When tetragonal silver indium sulfide (AgInS2) [P-4m2] is calculated with DFT (PBEsol), the softest optical mode frequency at q = 0 (negative if unstable) is 37.92 1/cm, the average lattice thermal conductivity at 300 K is 2.064 W/(m·K), the 300 K lattice thermal conductivity (LTC) transverse to the c axis is 2.286 W/(m·K), the phonon thermal conductivity along the c-axis at 300 K is 1.621 W/(m·K) and the mean phonon thermal conductivity κ_ph at 300 K, excluding phonon-isotope scattering is 2.071 W/(m·K).
We ran PET-OMAD-S (machine-learned potential) on orthorhombic cesium gold cadmium selenide (CsAuCdSe2) [Cmme] and found that its G_VRH is 6.45 GPa, its modulus of elasticity (Hill average) is 17.37 GPa, its VRH Poisson's ratio is 0.346, its longitudinal wave velocity of the polycrystalline aggregate is 2.024 km/s, its speed of sound (shear waves, polycrystal) is 0.983 km/s and its Debye temperature (elastic) is 106.0 K.
We ran r2SCAN meta-GGA on monoclinic yttrium gallium oxide (Y3Ga5O4) [C2] and found that its softest optical mode frequency at q = 0 (negative if unstable) is -172.9 1/cm.
We ran DFT (PBEsol) on orthorhombic La2Pt2Al intermetallic [Immm] (using the La2Ni2Al cell parameters) (remark: without LO-TO splitting) and found that its highest optical phonon frequency at Γ is 355 1/cm.
We ran optB88-vdW on rhombohedral Li3MoO3F3 [R3] and found that its V/N is 10.5 Å^3/atom.
We ran r2SCAN meta-GGA on rhombohedral CsAcTeSe [R3m] (ε_[11-20] = +0.5%, uniaxial) and found that its softest optical mode frequency at q = 0 (negative if unstable) is 45.69 1/cm, its average ε_∞ is 4.769 and its mean long-wavelength refractive index is 2.184.
When zinc-blende Si0.5Ge0.5 [F-43m] (biaxial ε_∥ = +1.2%, (111) plane) is calculated with WC, the V/N is 21.8 Å^3/atom.
When Mg2RuGa3 [R-3m] is calculated with HSE06 hybrid DFT, the single-crystal elastic constant C33 is 246.8 GPa, the single-crystal elastic constant C44 is 78.75 GPa, the VRH Poisson's ratio is 0.243, the longitudinal wave velocity of the polycrystalline aggregate is 5.580 km/s, the speed of sound (shear waves, polycrystal) is 3.251 km/s and the Debye temperature (elastic) is 421.8 K.
We ran rVV10 on rhombohedral GeSn2S6 [R-3] and found that its electron effective mass m* is 0.39 m0.
When tetragonal Ir2PdGa3 intermetallic [P4/mmm] (shear strain of +1.5% between the [100] and [001] directions) is calculated with DFT (PBEsol) (remark: without LO-TO splitting), the highest optical phonon frequency at Γ is 246 1/cm.
We ran DFT (PBEsol) on tetragonal Y4LiZn intermetallic [P4/mmm] and found that its electronic density of states near the Fermi level (within about 0.2 eV) is 1.289 states/eV per atom, its G_VRH is 26.75 GPa, its modulus of elasticity (Hill average) is 66.58 GPa, its single-crystal elastic constant C11 is 70.59 GPa, its single-crystal elastic constant C12 is 33.55 GPa and its single-crystal elastic constant C13 is 30.54 GPa.
When rhombohedral SrAg2Ga intermetallic [R-3m] (ε_[1-100] = +1.6%, uniaxial) is calculated with SevenNet-0 (machine-learned potential), the V/N is 25.1 Å^3/atom.
When scheelite-type YAsO4 [I41/a] is calculated with mBJ, the direction-averaged hole mass m_h (harmonic mean) is 2.328 m0.
When tetragonal KRbH2I4 [I422] is calculated with DFT (PBEsol) (remark: doubtful), the electron effective mass m* is 0.29 m0.
We ran PET-MAD-S 1.6 (machine-learned potential) on tetragonal zinc yttrium scandium carbide (ZnY2ScC) [P4/mmm] (remark: without LO-TO splitting) and found that its highest optical phonon frequency at Γ is 478 1/cm.
When monoclinic Mg2Sc2MoWO8 [C2/m] (external pressure of 10 GPa) is calculated with r2SCAN meta-GGA (remark: not the ground state), the V/N is 11.0 Å^3/atom.
We ran DFT-LDA on orthorhombic VZr2CN2 [Imm2] and found that its electronic density of states near the Fermi level (within about 0.2 eV) is 0.499 states/eV per atom.
When rhombohedral titanium gold carbide (Ti2AuC) [R3m] is calculated with r2SCAN meta-GGA, the resistivity–mean free path product in the basal plane is 9.534 10⁻¹⁶ Ω m² and the ρ × λ parallel to the c axis is 15.61 10⁻¹⁶ Ω m².
When chalcopyrite ZnSnN2 (under biaxial strain of +1% in the (001) plane, other dimensions fixed) is calculated with r2SCAN+D3(BJ), the ΔE vs. the undeformed cell is 2.665 meV per atom and the ⟨σ_∥⟩ (tension positive) is 3.136 GPa.
When Ba4HfGe3O12 [P4/mmm] is calculated with r2SCAN meta-GGA, the bulk modulus K is 170 GPa.
When Sc5GaN6 [P2/m] is calculated with DFT (PBEsol), the G_VRH is 144.0 GPa, the modulus of elasticity (Hill average) is 352.3 GPa, the VRH Poisson's ratio is 0.223, the longitudinal wave velocity of the polycrystalline aggregate is 9.166 km/s and the speed of sound (shear waves, polycrystal) is 5.471 km/s.
We ran DFT (PBEsol) on hexagonal HfTiAsP [P-6m2] and found that its bulk modulus K is 143 GPa.
We ran GFN1-xTB (tight binding) on orthorhombic ordered Sn0.25Si0.75 [Pmmn] and found that its V/N is 24.2 Å^3/atom.
When hexagonal ordered Ti2Ga0.5In0.5 [P-6m2] is calculated with PET-MAD-S 1.6 (machine-learned potential), the V/N is 17.3 Å^3/atom.
We ran SevenNet-0 (machine-learned potential) on trigonal CsScS2O8 [P-3m1] and found that its softest optical mode frequency at q = 0 (negative if unstable) is -54.75 1/cm.
When rhombohedral strontium lead fluoride (SrPbF4) [R-3m] is calculated with DFT-LDA (remark: doubtful: it includes the strain energy of another functional's geometry), the ΔE_f is -3.33 eV per atom.
When Mn2Sn [I4/mmm] is calculated with HISS, the computed VBM–CBM gap is 0.00 eV.
We ran HSE06 hybrid DFT on rhombohedral Ge5SSe3Te [R3m] and found that its computed VBM–CBM gap is 0.51 eV.
When monoclinic Y2H2O2SeS [Pm] (using the In2H2O2SeS cell parameters) is calculated with HSE06 hybrid DFT, the computed minimum vertical band gap is 3.422 eV.
Measurements on unstrained Sc2O3 (Ia-3) find an electronic permittivity of 4 (from n squared) and a refractive index of 1.88 (at 550 nm). We ran DFT (PBEsol) on Sc2O3 [R-3] (on the lattice of In2O3) and found that its softest optical mode frequency at q = 0 (negative if unstable) is 142.1 1/cm, its average ε_∞ is 4.535, its mean long-wavelength refractive index is 2.130 and its double refraction (n_e − n_o) is -0.131.
When tetragonal Zr2Al intermetallic [I4/mcm] (ε_[100] = +4.5%, uniaxial) is calculated with WC, the electronic density of states near the Fermi level (within about 0.2 eV) is 1.241 states/eV per atom.
We ran PET-OMat-S (machine-learned potential) on trigonal AuPd2Sn intermetallic [P3m1] (remark: without LO-TO splitting) and found that its highest optical phonon frequency at Γ is 191 1/cm.